Computed values

Task: estimate the AM05 result for trigonal InGa2Al3Sb6 (P3m1) (-2% biaxial strain parallel to (11-20)).
Answer: energy relative to the unstrained cell 7.875 meV/atom and mean in-plane stress, positive in tension -2.105 GPa

Task: estimate the r2SCAN result for rhombohedral BiSbSeTe2 (R-3m) (remark: doubtful: it includes the strain energy of another functional's geometry).
Answer: formation energy -0.3 eV/atom

Q: What does AFQMC give for rhombohedral H3SI (R3m)?
A: The cohesive energy is 2.432 eV/atom.

Task: estimate the SevenNet-0 (machine-learned potential) result for cubic MgRuCuSi (F-43m).
Answer: formation energy -0.3 eV/atom